DFT results

Ta2AlLaO8 (C2) by GGA-PBE => E_form -3.0 eV per atom
CdSnO2 (P4mm) by PBE+D3(BJ) => E_form -1.0 eV per atom
face-centered cubic Ru by DFT-LDA => bulk modulus B0 356 GPa [measured: Ru (P63/mmc): bulk modulus 327.1 GPa]
ordered In0.5Al0.5N (Cm) by revTPSS => effective mass of electrons 0.15 m₀
AlGa2SbAs2 (I-4m2) by HSE06@PBE => computed electronic band gap 1.0 eV
MgGa2H8 (P-3m1) by DFT-LDA => effective mass of electrons 0.47 m₀
MoAsI (P-6m2) by rev-vdW-DF2 => average DOS within approximately ±0.2 eV of the Fermi level 0.964 states/eV per atom
La2FeNiGa4 (Amm2), +1.2% biaxial strain in the (001) plane by vdW-DF-C09 => average DOS within approximately ±0.2 eV of the Fermi level 0.756 states/eV per atom, spin polarization ratio near the Fermi energy -7.82 %, max. atomic spin moment ms 2.006 Bohr magnetons
tetragonal Ruddlesden-Popper Hf2Sr3O7 by GGA-PBEsol => effective mass of electrons 0.49 m₀
Sc2GeSb2Se7 (P-3m1), -1.5% (0001) biaxial strain by HSE => computed direct band gap 0.759 eV
ordered Sn0.5Si0.25Ge0.25S2 (Pmmm) by SevenNet-0 (machine-learned potential) (remark: doubtful: it relaxed to a cell whose proportions differ from the given one's by over 8%; without LO-TO splitting) => highest phonon wavenumber at q = 0 (without LO–TO splitting) 511 1/cm
ordered Zn0.5Cd0.5Te (P-4m2), under an applied pressure of 1.5 GPa by DFT-LDA => computed electronic band gap 1.0 eV
SiO2 (I4_1/amd) by rigid-ion Morse (force field) (remark: doubtful: it relaxed to a cell whose proportions differ from the given one's by over 8%) => relative energy vs. the P3221 polymorph 271.7 meV/atom
HfWN2 (P4/mmm) by PET-OMat-S (machine-learned potential) => V/N 11 Å³/atom
W2CrAlN2 (P4mm), -1.5% biaxial strain in the (001) plane, other dimensions held by GGA-PBEsol => average DOS within approximately ±0.2 eV of the Fermi level 0.580 states/eV per atom, E(ε) − E(0) 12.57 meV/atom, average in-plane stress (σxx + σyy)/2 (tensile > 0) -12.54 GPa
Pb2Ti2Ca (P4/nmm), under an applied pressure of 4 GPa by GGA-PBEsol => V/N 24 Å³/atom